DFT results

1. amorphous InGaZnO4, Ga atom (bonded to 5 O; to 6 O without the defect; 2.32 Å from the defect) at an O vacancy holding two H (charge 0; as two H on metals; the missing O was bonded to 2 In, 1 Ga and 1 Zn; nearest metals In at 2.1 Å, Zn at 2.2 Å, Ga at 2.3 Å, In at 2.6 Å and Zn at 3.0 Å): LAK on r²SCAN geometries (remark: such values missed their lab check; a learned potential made the glass) ⁷¹Ga quadrupole coupling C_Q (eQV_zz/h) 21.0 MHz